We ran the study of doping limits (r²SCAN, against HSE06's band edges) on Cu2HgSnSeS3 [Cm] and found that its n-type Fermi-level limit below E_C is -0.15 eV and its p-type dopability limit above the valence band edge is 0.18 eV. When ordered Cd0.8Zn0.2Se [R3m, no. 160] is calculated with the study of doping limits (r²SCAN+rVV10, against HSE06's band edges), the n-type Fermi-level limit below E_C is -0.62 eV, the p-type dopability limit above the valence band edge is -0.25 eV and the min(n-type doping limit below CBM, p-type doping limit above VBM) is -0.62 eV. When Ba2ZnTeO6 [Fm-3m, no. 225] is calculated with the study of doping limits (r²SCAN, against HSE06's band edges), the n-type Fermi-level limit below E_C is -0.57 eV and the p-type dopability limit above the valence band edge is 0.99 eV. We ran the study of doping limits (r²SCAN, against HSE06's band edges) on strontium zinc oxide [Pnma, no. 62] and found that its n-type Fermi-level limit below E_C is 0.13 eV and its p-type dopability limit above the valence band edge is 0.34 eV. We ran the study of doping limits (r²SCAN+rVV10, against HSE06's band edges) on Mg2Al2Te2Se3 [P-3m1, no. 164] and found that its n-type Fermi-level limit below E_C is 0.487 eV and its p-type dopability limit above the valence band edge is 0.99 eV. When β-lead tellurite is calculated with the study of doping limits (r²SCAN, against HSE06's band edges), the n-type Fermi-level limit below E_C is 0.90 eV and the p-type dopability limit above the valence band edge is 1.41 eV. When AgZn2BO4 [I-42m, no. 121] is calculated with the study of doping limits (r²SCAN, against HSE06's band edges), the n-type Fermi-level limit below E_C is 1.205 eV and the p-type dopability limit above the valence band edge is 0.22 eV. We ran the study of doping limits (r²SCAN+rVV10, against HSE06's band edges) on Cs2MgSnTe4 [I-42m, no. 121] and found that its n-type Fermi-level limit below E_C is 0.113 eV. When Ba6ZrS8 [Fm-3m] is calculated with the study of doping limits (r²SCAN+rVV10, against HSE06's band edges), the n-type Fermi-level limit below E_C is 0.17 eV and the p-type dopability limit above the valence band edge is 1.05 eV. We ran the study of doping limits (r²SCAN, against HSE06's band edges) on zinc diarsenide [P4_32_12, no. 96] and found that its n-type Fermi-level limit below E_C is -0.09 eV and its p-type dopability limit above the valence band edge is -0.29 eV. When Mg2SnSiP4 [I-4, no. 82] is calculated with the study of doping limits (r²SCAN+rVV10, against HSE06's band edges), the n-type Fermi-level limit below E_C is 0.29 eV and the p-type dopability limit above the valence band edge is 0.78 eV.